Compound, Symmetry, Case, Functional, Remark, Result
1L-SnS2/1L-PtSe2, -, -, HSE06 with r2SCAN's spin-orbit shift, -, computed bandgap of PtSe2 1.74 eV; computed bandgap of SnS2 2.46 eV
"Al0.3125Ga0.6875As0.9375Sb0.0625/Ga0.375In0.625As heterojunction, coherently strained to (001)-oriented InP", -, -, HSE06 + SOC, -, conduction band offset Ec(In0.625Ga0.375As) − Ec(Al0.3125Ga0.6875As0.9375Sb0.0625) -0.547 eV; valence band offset Ev(Al0.3125Ga0.6875As0.9375Sb0.0625) − Ev(In0.625Ga0.375As) 0.0400 eV; computed bandgap of Al0.3125Ga0.6875As0.9375Sb0.0625 1.04 eV; computed bandgap of Ga0.375In0.625As 0.536 eV
KTbS2(10-14) [R-3m]/Ge(110) [Fd-3m] interface, -, -, r2SCAN+rVV10, -, work of separation per unit area 0.586 J/m^2; shortest interatomic distance across the interface 2.45 angstrom; interface dipole barrier -1.43 eV
"I41/amd Sn(110) on Fdd2 Y3Ge5(011), fit 3", -, -, r2SCAN+rVV10, -, work of separation per unit area 1.30 J/m^2; shortest interatomic distance across the interface 2.71 angstrom; interfacial contact potential 0.0795 eV
F-43m CdS(110) on Fm-3m Cs2PtCl6(110), -, -, r2SCAN+rVV10 with HSE06 band edges, -, valence band offset Ev(CdS) − Ev(Cs2PtCl6) 1.11 eV; conduction band offset Ec(CdS) − Ec(Cs2PtCl6) 0.0657 eV
"β-Ga1.5Al0.5O3/β-Ga0.5Al1.5O3 heterojunction, coherently strained to (−201)-oriented β-Ga1.5Al0.5O3", -, -, a dielectric-dependent hybrid + SOC, -, conduction band offset Ec(β-Ga0.5Al1.5O3) − Ec(β-Ga1.5Al0.5O3) 0.887 eV; computed bandgap of β-Ga1.5Al0.5O3 5.55 eV; computed bandgap of β-Ga0.5Al1.5O3 6.79 eV
film of Re(0001) [P6_3/mmc] on CuGaS2(103) [I-42d], -, -, r2SCAN+rVV10 with HSE06 band edges, this method failed a lab check: a barrier's change between two metals on one substrate, barrier height ΦBn 0.914 eV; barrier height ΦBp 1.27 eV
FeNi(101) [P4/mmm]/FeNi3(111) [Pm-3m] interface, -, -, r2SCAN+rVV10, -, work of separation per unit area 5.05 J/m^2; shortest interatomic distance across the interface 2.46 angstrom; interfacial contact potential -0.113 eV
InOCl on PtSe2, -, -, r2SCAN+rVV10 with HSE06 band edges, -, conduction band offset Ec(InOCl) − Ec(PtSe2) -0.327 eV
film of Co2Si(101) [Pnma] on Mg2NF(101) [I4_1/amd], -, -, r2SCAN+rVV10 with HSE06 band edges, this method failed a lab check: a barrier's change between two metals on one substrate, barrier height ΦBn 1.87 eV; barrier height ΦBp 1.80 eV
Pd3P2S8(0001) [P-3m1] on a SnSb2Te4(0001) [R-3m] substrate, -, -, r2SCAN+rVV10 with HSE06 band edges, -, valence band offset Ev(Pd3P2S8) − Ev(SnSb2Te4) -2.15 eV; conduction band offset Ec(Pd3P2S8) − Ec(SnSb2Te4) 0.154 eV
Cu3Au(111) [Pm-3m]/BeAl2O4(100) [Pnma] interface, -, -, r2SCAN+rVV10, this method failed a lab check: work of separation, work of separation per unit area 1.60 J/m^2
1L-MoS2/1L-HfSe3, -, -, r2SCAN+rVV10 with HSE06 band edges, -, conduction band offset Ec(MoS2) − Ec(HfSe3) 0.498 eV
film of CoSn(10-10) [P6/mmm] on AgGaS2(110) [I-42d], -, -, r2SCAN+rVV10 with HSE06 band edges, this method failed a lab check: a barrier's change between two metals on one substrate, barrier height ΦBn 0.729 eV; barrier height ΦBp 1.54 eV
"Zr3GeO8(101) [I-42m]/ScAlN2(100) [Pmc2_1] [wurtzite (11-20)] interface, coincidence cell 2", -, -, r2SCAN+rVV10, -, work of separation per unit area 2.05 J/m^2; shortest interatomic distance across the interface 1.78 angstrom; interface dipole barrier -0.268 eV
Rh(001) on CaZrO3(001) (orthorhombic perovskite structure), -, -, r2SCAN+rVV10, -, interfacial distance 1.67 angstrom
Ge4As2Te7(0001) [R-3m]/Bi2Te2S(0001) [R-3m] interface, -, -, r2SCAN+rVV10, -, work of separation per unit area 0.334 J/m^2; shortest interatomic distance across the interface 3.78 angstrom
NaNi4Zn8, I4/mmm, "partner: Mg(0001), face: (1 1 0)", r2SCAN+rVV10, -, r2SCAN+rVV10 work of adhesion Wad with Mg(0001) 1.76 J/m^2; r2SCAN+rVV10 wetting ratio with Mg(0001) 1.245
"film of Zr(10-11) [P6_3/mmc] on Al5C3N(0001) [P6_3/mmc], coincidence cell 2", -, -, r2SCAN+rVV10 with HSE06 band edges, this method failed a lab check: a barrier's change between two metals on one substrate, barrier height ΦBn 0.819 eV; barrier height ΦBp 1.48 eV
Ti2GaN(0001) [P6_3/mmc]/TlAlF4(001) [P4/mmm] interface, -, -, r2SCAN+rVV10, this method failed a lab check: work of separation, work of separation per unit area 0.502 J/m^2
β-In0.25Ga1.75O3/β-Al1.25Ga0.75O3 on β-Al0.25Ga1.75O3(−201), -, -, a dielectric-dependent hybrid + SOC, -, conduction band offset Ec(β-Al1.25Ga0.75O3) − Ec(β-In0.25Ga1.75O3) 1.08 eV; computed bandgap of β-In0.25Ga1.75O3 4.90 eV; computed bandgap of β-Al1.25Ga0.75O3 6.44 eV
Ge(100) [Fd-3m]/Ca2ZnN2(001) [I4/mmm] interface, -, -, r2SCAN+rVV10, -, work of separation per unit area 0.844 J/m^2; shortest interatomic distance across the interface 1.85 angstrom; interface dipole barrier 2.55 eV
Tl2PtCl6(111) [Fm-3m]/RbLuS2(0001) [R-3m] interface, -, -, r2SCAN+rVV10, -, work of separation per unit area 0.465 J/m^2; shortest interatomic distance across the interface 3.17 angstrom; interface dipole barrier 3.79 eV
"ZnSe(110) [F-43m]/B(11-20) [R-3m] interface, coincidence cell 2", -, -, r2SCAN+rVV10, -, work of separation per unit area 1.15 J/m^2; shortest interatomic distance across the interface 1.99 angstrom; interface dipole barrier 0.806 eV